DFT results

| formula | symmetry | case | functional | remark | result |
|---|---|---|---|---|---|
| In4TeSe2S | No. 8 | - | PBE | - | cell length a 11.74 Å; cell length b 6.925 Å; lattice parameter c 8.271 Å; crystallographic density Dx 5.389 g/cm^3; mean distance to the closest neighbouring atom 2.794 Å; cell angle beta (conventional cell) 134.6 ° |
| SnCSi2O8 | No. 5 | - | SCAN | doubtful | hole effective mass mh* harmonically averaged over directions 3.572 m0 |
| Bi2RuTiO6 | No. 25 | - | r2SCAN | - | density of states N(E) averaged over approximately EF ± 0.2 eV 0.284 states/eV per atom |
| V2O5 | No. 25 | - | PBE | - | density of states N(E) averaged over approximately EF ± 0.4 eV 0.161 states/eV per atom |
| Cs2RbVO3 | No. 14 | - | PBE+U | - | highest spin moment of any atom 1.790 μ_B |
| K2OsCl4Br2 | No. 44 | at 1.5 GPa | PBEsol | - | maximum first-shell bond length around osmium 2.452 Å; volume change -6.988 % |
| AlBN2 | No. 8 | at 4 GPa | rev-vdW-DF2 | - | V/N 9.7 Å³ per atom |
| cubic perovskite AlBiO3 | No. 221 | at 5 GPa | r2SCAN+SOC | - | computed energy band gap 1.70 eV |
| LaSi2TaO8 | I-4m2 | - | SevenNet-0 (machine-learned potential) | - | bulk modulus 182 GPa |
| ordered SnS1.75Se0.25 | No. 160 | - | PBE | doubtful | hole effective mass mh* harmonically averaged over directions 1.014 m0 |
| PdNi3Si4 | No. 6 | under biaxial strain of +3% in the (001) plane, other dimensions fixed | PBE | - | density of states N(E) averaged over approximately EF ± 0.2 eV 0.274 states/eV per atom |
| A15 V3Sn | No. 223 | (001) biaxial strain, ε = +1% | r2SCAN | - | density of states N(E) averaged over approximately EF ± 0.2 eV 1.278 states/eV per atom |